Calculations on (benzene)(1,3-cyclohexadiene)ruthenium adsorbed on bare RuAl(110) (coverage 1.00 per nm², intact) with r2SCAN+rVV10 (remark: partly dissociated, with a bond stretched by over 18%; at best metastable, as a reacted form is lower in r2SCAN+rVV10) yield a largest change in C-H bond length on adsorption of 0.016 Å.